When KVN2 (space group C2/c) is calculated with DFT (r2SCAN), the shear modulus G is 17 GPa and the Young modulus is 44 GPa.
We ran DFT (r2SCAN) on cubic TiSi15C16 (space group I-43m, cubic) and found that its shear modulus G is 178 GPa and its Young modulus is 422 GPa.
When Cs2LiAlAsP (space group P-1) is calculated with r²SCAN+rVV10, the shear modulus G is 10 GPa and the Young modulus is 24 GPa.
When rhombohedral CdGe3Se4 (space group R3m, rhombohedral) is calculated with r²SCAN+rVV10, the shear modulus G is 24 GPa and the Young modulus is 61 GPa.
When orthorhombic NaRhIrP (space group Cmcm, orthorhombic) is calculated with DFT (PBEsol), the shear modulus G is 45 GPa and the Young modulus is 121 GPa.
We ran DFT (r2SCAN) on trigonal RbK3Li12Nb16O32 (space group P-3m1, trigonal) and found that its shear modulus G is 105 GPa and its Young modulus is 259 GPa.
We ran DFT (r2SCAN) on hexagonal KTiAs2 (space group P6_3/mmc, hexagonal) and found that its shear modulus G is 21 GPa and its Young modulus is 54 GPa.
We ran r²SCAN+rVV10 on monoclinic InAlOTe2 (space group Cm, monoclinic) and found that its shear modulus G is 11 GPa and its Young modulus is 27 GPa.
When orthorhombic Ti12GeW2O32 (space group Fmmm, orthorhombic) is calculated with r²SCAN+rVV10, the shear modulus G is 104 GPa and the Young modulus is 268 GPa.
When monoclinic TlCa5Co2(SeO3)8 (space group C2, monoclinic) is calculated with r²SCAN+U, the shear modulus G is 17 GPa and the Young modulus is 46 GPa.
When orthorhombic ordered IrTe0.5S1.5 (space group Pnma, orthorhombic) is calculated with r²SCAN+rVV10, the shear modulus G is 64 GPa and the Young modulus is 164 GPa.
When Co2Pt3Cd (space group P4/mmm) is calculated with DFT (r2SCAN), the shear modulus G is 70 GPa and the Young modulus is 189 GPa.
When trigonal MgPd3Te4 (space group P-3m1, trigonal) is calculated with DFT (PBEsol), the shear modulus G is 19 GPa and the Young modulus is 53 GPa.
We ran r²SCAN+rVV10 on orthorhombic NbVPt4 (space group Pmmm, orthorhombic) and found that its shear modulus G is 120 GPa and its Young modulus is 313 GPa.
We ran DFT (r2SCAN) on tetragonal Ti3Mo2Tc2 (space group I4/mmm, tetragonal) and found that its shear modulus G is 66 GPa and its Young modulus is 178 GPa.
When orthorhombic CsLaZnTe3 (space group Cmcm, orthorhombic) is calculated with DFT (r2SCAN), the shear modulus G is 8 GPa and the Young modulus is 20 GPa.